Simulation summary

HfZrSb (I4/mmm); r²SCAN; λ_dip (reflectance): 410 nm; dip reflectivity R_dip: 36 %
La-Ag-Al compound LaAgAl6 (No. 123); r²SCAN; average Bader volume of La: 24.0 Å³; average Bader volume of Ag: 29.7 Å³; average Bader volume of Al: 17.6 Å³